| Formula | Symmetry | Method | Excess of the smallest direct bandgap over the fundamental bandgap at the DD-r2SCANH level [eV] |
|---|---|---|---|
| MoCuTe$_2$Cl | P$\bar{3}$m1 | DD-r²SCANH with spin-orbit coupling | 0.04 |